Computed values

When BiInSe3 [R3m, #160] is calculated with r2SCAN shifted to the HSE06 gap with spin–orbit coupling, the refractive index at long wavelengths is 3.81, the electronic permittivity is 14.5, the refractive index at 589 nm is 5.20, the birefringence at long wavelengths is 0.090, the birefringence at 589 nm is 0.101 and the onset of direct absorption at 1 per μm is 0.77 eV. When Sb3NS3 [P63/m, #176] is calculated with r2SCAN+rVV10 shifted to the HSE06 gap, the refractive index at long wavelengths is 3.98, the electronic permittivity is 15.9, the birefringence at long wavelengths is 2.539, the birefringence at 589 nm is 0.809, the onset of direct absorption at 1 per μm is 1.32 eV and the computed onset above band gap is 0.04 eV. When C10H18O2 [C2] is calculated with r2SCAN+rVV10 shifted to the HSE06 gap, the refractive index at long wavelengths is 1.61, the electronic permittivity is 2.59, the refractive index at 589 nm is 1.63, the birefringence at long wavelengths is 0.084, the birefringence at 589 nm is 0.094 and the Abbe number is 52. When Li2Sr3Mg2Bi4 [P-3m1, #164] is calculated with r2SCAN+rVV10 shifted to the HSE06 gap, the refractive index at long wavelengths is 3.22, the electronic permittivity is 10.4, the refractive index at 589 nm is 4.29, the birefringence at long wavelengths is 0.141, the birefringence at 589 nm is 0.204 and the onset of direct absorption at 1 per μm is 1.22 eV. When FrK2At3 [P-3m1] is calculated with r2SCAN shifted to the HSE06 gap with spin–orbit coupling, the refractive index at long wavelengths is 1.85, the electronic permittivity is 3.43, the refractive index at 589 nm is 1.93, the birefringence at long wavelengths is 0.012, the birefringence at 589 nm is 0.017 and the Abbe number is 13. When Ag3Sc3HfTe8 [R-3m, #166] is calculated with r2SCAN shifted to the HSE06 gap with spin–orbit coupling, the refractive index at long wavelengths is 3.43, the electronic permittivity is 11.8, the refractive index at 589 nm is 4.02, the birefringence at long wavelengths is 0.325, the birefringence at 589 nm is 0.437 and the onset of direct absorption at 1 per μm is 1.14 eV. When Li2Al2Si4O11(OH)2·H2O [P1] is calculated with r2SCAN shifted to the HSE06 gap, the refractive index at long wavelengths is 1.51, the electronic permittivity is 2.28, the refractive index at 589 nm is 1.52, the birefringence at long wavelengths is 0.023, the birefringence at 589 nm is 0.024 and the Abbe number is 79. When LiAlSi2O6(H2O) (bikitaite, P21/m) is measured, the refractive index is 1.51 (at 589 nm, least principal value). When SnGe2F6 [C2/c, #15] is calculated with r2SCAN+rVV10 shifted to the HSE06 gap, the refractive index at long wavelengths is 1.77, the electronic permittivity is 3.15, the refractive index at 589 nm is 1.82, the birefringence at long wavelengths is 0.035, the birefringence at 589 nm is 0.045 and the Abbe number is 26. When Ag2CdSiSeS3 [Cm, #8] is calculated with r2SCAN shifted to the HSE06 gap, the refractive index at long wavelengths is 2.43, the electronic permittivity is 5.89, the refractive index at 589 nm is 2.65, the birefringence at long wavelengths is 0.068, the birefringence at 589 nm is 0.092 and the onset of direct absorption at 1 per μm is 2.11 eV. When Fr2(OH)Br [P21/m] is calculated with r2SCAN+rVV10 shifted to the HSE06 gap, the refractive index at long wavelengths is 1.68, the electronic permittivity is 2.83, the refractive index at 589 nm is 1.71, the birefringence at long wavelengths is 0.012, the birefringence at 589 nm is 0.016 and the Abbe number is 41. When LuRuO4 [P21/c] is calculated with r2SCAN shifted to the HSE06 gap, the refractive index at long wavelengths is 2.80, the electronic permittivity is 7.87, the refractive index at 589 nm is 3.55, the birefringence at long wavelengths is 0.208, the birefringence at 589 nm is 0.406 and the onset of direct absorption at 1 per μm is 1.95 eV. We ran r2SCAN+rVV10 shifted to the HSE06 gap on Rb4CeU3Te8 [R-3m] and found that its refractive index at long wavelengths is 2.66, its electronic permittivity is 7.10, its refractive index at 589 nm is 2.29, its birefringence at long wavelengths is 0.493, its birefringence at 589 nm is 0.166 and its onset of direct absorption at 1 per μm is 0.95 eV. We ran r2SCAN+rVV10 shifted to the HSE06 gap on C18H20CuN6O14 [P-1, #2] and found that its refractive index at long wavelengths is 1.84, its electronic permittivity is 3.38, its refractive index at 589 nm is 1.93, its birefringence at long wavelengths is 0.560, its birefringence at 589 nm is 0.703 and its Abbe number is 10. We ran r2SCAN+U+rVV10 shifted to the HSE06 gap on TiSe2O5 [C2/c, #15] and found that its refractive index at long wavelengths is 2.35, its electronic permittivity is 5.54, its refractive index at 589 nm is 2.56, its birefringence at long wavelengths is 0.378, its birefringence at 589 nm is 0.648 and its Abbe number is 6.7. When Cs3In2F9 [P-3m1, #164] is calculated with r2SCAN shifted to the HSE06 gap, the refractive index at long wavelengths is 1.50, the electronic permittivity is 2.25, the refractive index at 589 nm is 1.51, the birefringence at long wavelengths is 0.002, the birefringence at 589 nm is 0.003 and the Abbe number is 75. When C30H34 [P-1] is calculated with r2SCAN+rVV10 shifted to the HSE06 gap, the refractive index at long wavelengths is 1.89, the electronic permittivity is 3.58, the refractive index at 589 nm is 2.26, the birefringence at long wavelengths is 0.561, the birefringence at 589 nm is 1.345 and the onset of direct absorption at 1 per μm is 2.25 eV.